Eu2SnF6 (I4/mmm), U: 5, valence: 2; r²SCAN+U, with Eu²⁺ and U = 5 eV; energy position of the topmost occupied 4f state from r²SCAN+U: 2.3 eV; lowest-lying empty 4f level position calculated with r2SCAN + Hubbard U: 13.1 eV
Zn4Ag2NiYb2 (Cm, #8), U: 5, valence: 2; r²SCAN+U, with Yb²⁺ and U = 5 eV; energy position of the topmost occupied 4f state from r²SCAN+U: -1.2 eV